DFT results

Task: estimate the DFT-r2SCAN result for a pair of substitutional Zr and F atoms on the Cu sublattice of Cu (space group No. 225) (108-site supercell, 4.24 Å apart, on lattice sites 3.57 Å apart, sharing no host neighbours).
Answer: change in relaxation volume upon pair formation 1.2 Å^3, largest shift in position of any host atom 0.12 Å, Bader charge on Zr 1.49 e, nearest Zr–Cu separation 2.63 Å, off-center displacement of Zr 0.03 Å and Bader charge on F -0.75 e